Calculated properties

crystal & space group & method & formation energy per atom [eV per atom] \\
\hline
rhombohedral ordered Hg₀.₂₅Zn₀.₇₅S₀.₇₅Te₀.₂₅ & R3m & N12 & -0.45 \\
tetragonal LiSr₄TaNb₂O₁₂ & I4/mmm & DFT-r2SCAN & -3.17 \\
orthorhombic ordered K₀.₂Na₀.₈Cl & Immm & vdW-DF-cx & -2.11 \\
cubic Ir₃Ge & Pm3̄m & DFT-r2SCAN & 0.08 \\